In1 Li3 P2 in I-42d, tetragonal
functional: r²SCAN
bulk modulus K: 47 GPa

delafossite copper scandium oxide in R-3m, rhombohedral
functional: r2SCAN+U+rVV10
bulk modulus K: 151 GPa

N1 Ni1 Sr1 in Cmcm, orthorhombic
functional: r²SCAN
bulk modulus K: 66 GPa

Mg2 O3 V1 in P2_1/m, monoclinic
functional: r2SCAN+U
bulk modulus K: 173 GPa

Co4 Ga1 Mn4 Ti7 in P-43m, cubic
functional: r²SCAN
bulk modulus K: 199 GPa

Au1 Cu4 Ho1 in F-43m, cubic
functional: r²SCAN
bulk modulus K: 135 GPa

As1 B6 K2 Si1 in R-3m, rhombohedral
functional: r²SCAN
bulk modulus K: 57 GPa

Ba2 H3 La2 O9 Ti4 in P6_3/mmc, hexagonal
functional: r²SCAN
bulk modulus K: 141 GPa

Al4 As4 Ca1 Cd7 S8 in R3m, rhombohedral
functional: r2SCAN+rVV10
bulk modulus K: 65 GPa

MgV2O6 in C2/m
functional: r2SCAN+rVV10
bulk modulus K: 97 GPa

Rb2SCl4 in I4/mmm
functional: r2SCAN+rVV10
bulk modulus K: 15 GPa

C2 Re3 W1 in P-6m2, hexagonal
functional: r²SCAN
bulk modulus K: 409 GPa

As2 Ni1 O6 in P-31m, trigonal
functional: r2SCAN+U
bulk modulus K: 175 GPa

Mn4 Si1 in Pm-3m, cubic
functional: r²SCAN
bulk modulus K: 51 GPa

Ni1 P2 Zn1 in Cmcm, orthorhombic
functional: r²SCAN
bulk modulus K: 91 GPa

Mn4 Nb1 Si2 in P4_2/mnm, tetragonal
functional: r²SCAN
bulk modulus K: 131 GPa